Formula & Space group & Theory & Formation energy [eV/atom] \\
\hline
Pt3 Zn1 & #65 & DFT-HSE06 & -0.43 \\